First-principles data

| Formula | Space group | Case | Theory | Remark | Result |
|---|---|---|---|---|---|
| VRb2F4 | No. 139 | (001) biaxial strain, ε = -1% | DFT (LDA) | - | largest atomic spin magnetic moment 2.574 μ_B |
| VRh | P2/m | +2% biaxial strain in the (001) plane | WC | - | density of states within about 0.2 eV of the Fermi energy 0.792 states/eV per atom |
| BiLa3O3 | No. 12 | - | DFT-r2SCAN | doubtful | electron effective mass m* 0.83 m_e |
| strontium orthovanadate | No. 166 | - | DFT-r2SCAN | - | lowest ω_opt(Γ) (< 0 if imaginary) -68.66 1/cm; mean high-frequency relative permittivity 3.590; n∞ (orientational average) 1.895; refractive index difference ne − no 0.012 |
| In2SnS | I-42d | +0.75% biaxial strain in the (001) plane | DFT-r2SCAN | - | lattice strain perpendicular to the (001) planes -0.867 % |
| La2Se2S | No. 166 | - | HSE06+D3(BJ) | - | frequency of the highest optical mode at Γ in the computed cell 235.7 1/cm |
| orthorhombic palladium monosilicide | - | (001) biaxial strain, ε = -2% | PET-OMAD-S (machine-learned potential) | - | strain energy per atom 7.629 meV per atom; average of the two in-plane principal stresses (tension taken as positive) -4.185 GPa |
| PtCa3O4 | No. 139 | - | DFT-r2SCAN | doubtful | harmonic average of the effective mass of holes over crystal directions 1.889 m_e |
| Ga6ZnMg | No. 123 | - | PET-OMat-S (machine-learned potential) | - | lowest ω_opt(Γ) (< 0 if imaginary) 44.06 1/cm |
| FeLiF4 | No. 65 | - | MS1 | - | magnetic moment per atom 0.00 Bohr magnetons per atom |
| Fe2CrCSn | No. 123 | [001] axis strained uniaxially by -3% | DFT-r2SCAN | - | density of states within about 0.2 eV of the Fermi energy 0.710 states/eV per atom; spin polarization near EF -42.01 %; largest atomic spin magnetic moment 2.102 μ_B; strain energy per atom 9.597 meV per atom; tension-positive uniaxial stress -7.531 GPa |
| Be2CdS3 | No. 119 | - | PET-OMAD-S (machine-learned potential) | - | bulk modulus B0 79 GPa |